Calculated properties

At the HSE06 level, migration of the N_{Si}–V_{Si} pair in Si (path: the lowest for long-range travel, charge 0) (remark: the same calculation in r2SCAN missed its lab check) shows a migration volume ΔVm = ∂Em/∂P of 13.6 Å3, a strain derivative of the migration barrier for biaxial strain in the (001) plane (tensile positive), minimum over orientations of -150 meV/%, a rate of change of the diffusion barrier with equibiaxial tensile strain in the (001) plane, highest value over orientations of -80 meV/%, a minimum strain derivative of the migration barrier over orientations, uniaxial stress along [110] (tensile strain positive) of -209 meV/% and an upper limit over orientations of the slope of hopping barrier versus tensile strain, uniaxial loading along [110] of 131 meV/%. According to HSE06, H migration by the interstitial mechanism in MgO (space group Fm-3m) (path: the lowest for long-range travel, charge +1) (remark: a rival form or path lies close; not checked against measurements) has a migration volume ΔVm = ∂Em/∂P of -0.5 Å3, a strain derivative of the migration barrier for biaxial strain in the (001) plane (tensile positive), minimum over orientations of -25 meV/%, a rate of change of the diffusion barrier with equibiaxial tensile strain in the (001) plane, highest value over orientations of 23 meV/%, a minimum strain derivative of the migration barrier over orientations, uniaxial stress along [110] (tensile strain positive) of -84 meV/% and an upper limit over orientations of the slope of hopping barrier versus tensile strain, uniaxial loading along [110] of 60 meV/%.